Within DD-PBE0 on HSE06 geometries, Al on Zr's site in monoclinic ZrO2 (P21/c) (charge 0, spin 1/2, about C1 symmetry, nucleus: Zr with 7 O at 2.04 to 2.30 Å, 4.77 Å from the atom with the most spin) (remark: a lower, rearranged state exists) is found to have an e²qQ/h (⁹¹Zr) of -28.4 MHz and a ∫(ρ↑ − ρ↓) dV over the atom's Voronoi cell of 0.001 electrons.